Computed values

dissociation of adsorbed CH3CH2I into adsorbed C2H5 and I on Ru(0001) with 1.3 preadsorbed ethylbenzene molecules per nm², 1.59 nm² cell, PhEt: ethylbenzene / optB88-vdW//rev-vdW-DF2 (remark: the same calculation in rev-vdW-DF2 missed its lab check on clean surfaces' barriers) / activation barrier from the adsorbed reactant 0.39 eV / reverse activation barrier from the separately adsorbed products 1.75 eV
the gas-phase protolysis BCl2OCH3 + CH3OH → BCl(OCH3)2 + HCl / transition-state theory with Eckart tunneling on ωB97M-V//ωB97X-D3(BJ) (remark: this method missed its lab check on rates) / log10 of the reaction probability per collision (100 °C, high-pressure limit) -8.5 / log10 of the reaction probability per collision (200 °C, high-pressure limit) -7.9 / log10 of the reaction probability per collision (300 °C, high-pressure limit) -7.5 / log10 of the reaction probability per collision (400 °C, high-pressure limit) -7.2
pristine α-Al2O3(0001), ligand transfer O* + TiF4 → O-TiF3* + F*, which hands F to a top Al atom (originally bonded to 3 O), simulation cell with a 1.37 nm² cross-section parallel to the surface / rev-vdW-DF2//r2SCAN+rVV10 (remark: not checked against measurements; a higher saddle may lie on the way) / activation barrier (from the adsorbed state) 0.08 eV / transition-state energy (relative to the separated reactants) -3.89 eV / reverse barrier 0.17 eV
reaction CHC(O)O* + O* → CC(O)O* + OH* on the Ir(100) surface / r2SCAN+rVV10//rev-vdW-DF2 (remark: the same calculation in rev-vdW-DF2 missed its lab check) / activation barrier from the separately adsorbed reactants 0.77 eV
cobalt (Co) (space group Fm-3m), P interstitial defect (P(i)), ferromagnetic, lowest-energy site, P referenced to gaseous P2 / PBEsol on rescaled RPBE geometries (remark: not checked against measurements) / solution energy (without zero-point energy) 0.12 eV / solution energy (with zero-point energy from RPBE) 0.17 eV
hexagonal boron nitride, N-vacancy pair (N(B)–Va(B)), at the measured lattice, charge +1, spin 1, about C2v symmetry, nucleus: N with 3 B at 1.42 to 1.44 Å, 2.91 Å from the atom with the most spin, mean of 2 alike / PBEsol on HSE06 geometries / isotropic ¹⁴N hyperfine coupling a 0.15 MHz / axial ¹⁴N hyperfine coupling b (A∥ = a + 2b) 0.82 MHz / quadrupole coupling eQVzz/h of ¹⁴N -0.27 MHz / net spin on the atom (in its Voronoi cell) 0.030 electrons
added bromine atom in amorphous Ru50Ta50, in one cell, at the highest saddle of the easiest endless path, with nearby atoms Ru 2.36, Ru 2.42, Ta 2.54, Ta 2.54, Ta 2.61, Ta 2.64 Å away, without zero-point energy / r²SCAN (remark: not checked against measurements; a site's energy may be too low, if the glass itself settled; for H in metallic glasses such barriers are mostly above the measured ones; a learned potential made the glass) / activation energy of diffusion 3.08 eV
amorphous oxide with a metal composition of In:Ga:Zn = 1:3:6, O atom (bonded to 3 Ga; to 2 Ga and 1 Zn without the defect; 1.95 Å from the defect) at an O vacancy (charge +2; the missing O was bonded to 2 Ga and 1 Zn; nearest metals Ga at 1.6 Å, Ga at 2.0 Å, Zn at 2.4 Å, Ga at 3.3 Å and Zn at 3.3 Å) / r²SCAN (remark: not checked against measurements; a learned potential made the glass; includes a lasting rearrangement of the glass; without the cell's charged background, about 0.2 eV higher per unit of positive charge; with the core hole its sign may differ) / initial-state O 1s binding-energy shift (relative to its element's mean in the defect-free film) 0.97 eV / initial-state O 1s binding-energy shift (relative to the same atom without the defect) 1.04 eV
HZO (HfZrO4) (space group Pc), Al-N pair (Al(Zr)–N(O)), polar orthorhombic phase, Hf and Zr in alternate (001) planes, charge +1, spin 1/2, on the O site with 1 Hf and 2 Zr at a mean 2.11 Å, about C1 symmetry, nucleus: Zr with 7 O at 2.09 to 2.31 Å, 3.13 Å from the atom with the most spin / DD-PBE0 on HSE06 geometries (remark: the isotropic part lacks core polarization) / axial ⁹¹Zr hyperfine coupling b (A∥ = a + 2b) -2.44 MHz
Ge diffusion along the Σ11 (113)[1-10] symmetric tilt grain boundary in fcc Cu / RPBE (remark: the same calculation in r2SCAN missed its lab check) / segregation energy from its most stable site in bulk Cu (negative if bound) -0.11 eV
gaseous Ti(CF3)4, name: tetrakis(trifluoromethyl)titanium / r2SCAN-D4//ωB97X-D3(BJ) (remark: not checked against measurements) / vertical ionization energy 10.68 eV / vertical electron affinity 2.76 eV / adiabatic electron affinity 3.50 eV / anion vertical detachment energy 3.91 eV
the reaction SiH3Cl* → SiH2Cl* + H* on Ni-terminated δ-Ni2Si(100) (axes b < a < c) precovered with 13.4 Si per nm², 1.05 nm² cell / rev-vdW-DF2 (remark: this method missed its lab check on clean surfaces' barriers; the surface itself rearranges; it binds differently on the clean surface) / energy of the transition state less that on the clean surface, both relative to the gas 1.97 eV
amorphous oxide with a metal composition of In:Ga:Zn = 1:2:1, O atom (bonded to 2 Ga and 1 Zn; 2.94 Å from the defect) at an O vacancy (charge +2; the missing O was bonded to 2 In, 1 Ga and 1 Zn; nearest metals In at 2.3 Å, In at 2.5 Å, Ga at 2.5 Å, Zn at 2.5 Å and In at 3.3 Å) / r²SCAN (remark: such values missed their lab check; a learned potential made the glass) / quadrupole coupling C_Q of ¹⁷O 6.31 MHz / field-gradient asymmetry η 0.26
Zn replacing Ti at the (113) twin boundary of C54-type TiSi2, solute density 2.79 per nm², axis labels chosen so that a < b < c / r²SCAN / shortest Zn-Si distance 2.48 Å / shortest Zn-Ti distance 3.11 Å / Bader charge of the Zn solute 0.10 e / expansion normal to the boundary, relative to the clean one 0.04 Å
the aqueous equilibrium [Mo(H2O)6]³⁺ + C6H4O2²⁻ ⇌ [Mo(C6H4O2)(H2O)4]⁺ + 2 H2O, ligand, in any protonation state: catecholate / LC-ωPBE-D3(BJ)/SMD//B3LYP-D4 with no outer waters (remark: the same calculation in ωB97M-V/SMD missed its lab check; the method's mean absolute error on like measurements is 10.4 log units; a structure keeps a stray imaginary mode) / log10 of the binding constant at 25 °C 41.6
aqueous Ge–O bond hydrolysis in the SiGe oxide cluster model Ge(OH)3-OSiH3, no explicit water beyond the model, etchant concentration 1 mol·L⁻¹, secondary associative path (not the lowest found) / r2SCAN-D4/SMD//B3LYP-D4 (remark: this method missed its lab check) / Gibbs energy barrier at 25 °C (largest rise from the reactants or any minimum reached first) 92.9 kJ/mol
BCl3/4H-SiC(11-20) (bare), coverage 0.93 per nm², reacted: split into BCl2 (on C and Si) and Cl (on Si), 1 B-Cl bond opened / ωB97M-V//r2SCAN+rVV10 (remark: the same calculation in r2SCAN+rVV10 missed its lab check; other products may be lower) / reactive adsorption energy from the gas (negative if exothermic) -3.60 eV
non-crystalline In-Zn oxide of metal composition In:Zn = 5:1, O atom (bonded to 4 In; 2.55 Å from the defect) at an O vacancy holding two H (charge 0; as two H on metals; the missing O was bonded to 2 In and 1 Zn; nearest metals Zn at 1.9 Å, In at 2.2 Å, In at 2.4 Å, Zn at 3.2 Å and In at 3.4 Å) / LAK on r2SCAN geometries (remark: such values missed their lab check; a learned potential made the glass; the structure isn't a minimum in HSE06) / quadrupole coupling C_Q of ¹⁷O -3.23 MHz
a-Si2N2O with coverages of 1.7 nm⁻² for NH2, 3.4 nm⁻² for OH and 3.4 nm⁻² for NH, etch step (*N)(*O)2SiF + HF(g) → (*N)(*O)SiF2 + *OH (HF breaking the Si-O back bond, with a neighbouring group of the surface as the proton's relay), initial d(Si–F) = 1.59 Å, d(Si–O) = 1.62 and 1.62 Å, d(Si–N) = 1.70 Å at the reacting Si, cleaved bond 1.62 Å, cell area 1.18 nm² / r2SCAN+rVV10 (remark: one patch of a glass that a learned potential made; one site of one small amorphous model; the surface is metastable, as it has a lower form) / highest occupied level of the slab (before the step, relative to vacuum) -6.01 eV / lowest unoccupied level of the slab (before the step, relative to vacuum) -1.52 eV
non-crystalline In-Zn oxide of metal composition In:Zn = 2:1, Zn atom (bonded to 4 O; 2.98 Å from the defect) at interstitial H (charge +1; as a hydroxyl; nearest metals Zn at 2.4 Å, Zn at 2.6 Å, In at 2.7 Å, In at 2.9 Å and In at 2.9 Å) / LAK on r2SCAN geometries (remark: such values missed their lab check; a learned potential made the glass) / quadrupole coupling C_Q of ⁶⁷Zn -23.6 MHz
amorphous Ga-Zn oxide (Ga:Zn = 1:2), Zn atom (bonded to 4 O; 3.94 Å from the defect) at an O vacancy holding one H (charge -1; as H on metal; the missing O was bonded to 4 Zn; nearest metals Zn at 1.8 Å, Zn at 1.8 Å, Zn at 2.0 Å, Zn at 2.2 Å and Ga at 3.1 Å) / r²SCAN (remark: not checked against measurements; a learned potential made the glass; it may ionize in a larger cell; metals trap two of the electrons, and in HSE06 such forms are almost never as stable as charge +1; without the cell's charged background, about 0.2 eV higher per unit of positive charge; with the core hole its sign may differ) / initial-state Zn 1s binding-energy shift (relative to its element's mean in the defect-free film) -0.48 eV / initial-state Zn 1s binding-energy shift (relative to the same atom without the defect) -0.01 eV
Ba/W co-substituted Pca2₁ ZrO2 (Ba on 3.12% of cation sites, W on 3.12% of cation sites), σ = 0, single SQS configuration, Zr30BaWO64 / r2SCAN+rVV10 (remark: not checked against measurements) / lattice constant a 5.294 Å / lattice constant b 5.086 Å / lattice constant c 5.109 Å
(0001)-oriented wurtzite-type Ga0.67Sc0.33N between Ti-terminated TiB2(0001) electrodes at zero bias, 8 cation planes thick, ordered alloy with zigzag chains of the rarer cation, AlB2-type TiB2 strained to fit the film, single domain, planes counted from the interface that the polarization points away from / r2SCAN+rVV10 (remark: not checked against measurements; the electrode is strained by up to 5.3%; an interface reacted) / density of states at the Fermi level in cation plane 7 0.035 per eV per cation / density of states at the Fermi level in cation plane 8 0.069 per eV per cation
adsorbate-free wurtzite-type ZnO(10-10), C atom (bonded to H and 2 O, and to O of the surface) of intact adsorbed HCOOH, adsorbate coverage of 0.75 per nm² / PBEsol ΔSCF on r2SCAN+rVV10 geometries (remark: not checked against measurements; at best metastable, as a reacted form is lower) / core-level C 1s binding-energy shift (relative to C bonded to H and 2 O in gaseous HCOOH) -1.81 eV